{"compound": "orthorhombic MgSiSr (100)", "space_group": "Pnma, orthorhombic", "system": "11.6 Å film", "method": "DFT (r2SCAN)", "surface energy [J/m²]": 1.18}
{"compound": "monoclinic CMo4N7Zr4", "space_group": "Pm, monoclinic", "method": "HSEsol", "density of states within about 0.4 eV of the Fermi level [states/eV per atom]": 0.301}